Simulation summary

Q: What does PBEsol give for intermetallic MnCuPd2 (space group No. 47) (remark: not the ground state)?
A: The electronic density of states near the Fermi level (within about 0.2 eV) is 0.401 states/eV per atom, the Fermi-surface average of vF is 4.916 10⁵ m/s, the spin polarization around the Fermi energy is -10.41 % and the highest spin magnetic moment among all atomic sites is 3.876 Bohr magnetons.

Q: What does PBEsol give for barium iron oxide (BaFeO3) (space group No. 221) (spins alternating (001) planes)?
A: The calculated Eg is 0.00 eV.

Q: What does GW (G₀W₀@PBE) give for tausonite (TiSrO3)?
A: The calculated Eg is 3.31 eV.
Measurements on TiSrO3 (Pm-3m) find a band gap of 3.2 eV (cubic perovskite).

Task: estimate the PBEsol result for Ga2GeSiO7 (space group No. 8).
Answer: lowest zone-center optical phonon frequency (negative if imaginary) -45.32 1/cm, orientationally averaged electronic relative permittivity εr,∞ 3.644 and orientationally averaged refractive index in the long-wavelength limit 1.909

Q: What does PET-OMat-S (machine-learned potential) give for tantalum vanadium carbide (Ta2VC3) (space group No. 174)?
A: The C44 is 117.1 GPa.

Task: estimate the PET-MAD-S 1.6+D3(BJ) (machine-learned potential) result for scandium indium nitride (ScInN2) (space group No. 166) (remark: without LO-TO splitting).
Answer: highest optical phonon frequency at Γ 616 1/cm

Q: What does MS2 give for AlB3N2As2 (space group No. 156) (remark: doubtful: it includes the strain energy of another functional's geometry)?
A: The heat of formation is -0.14 eV/atom.

Q: What does PBEsol give for scandium indium gallium nitride (Sc2InGa3N6) (space group No. 6) (-1.5% biaxial strain in the (010) plane) (remark: doubtful)?
A: The hole effective mass (harmonic mean over directions) is 0.536 m_e.